crystal; space group; functional; mixing enthalpy with respect to Fm-3m LiCl and Fm-3m LiBr [meV per atom]
Li2BrCl; P4/mmm; PET-OMat-S+D3(BJ) (machine-learned potential); 15.75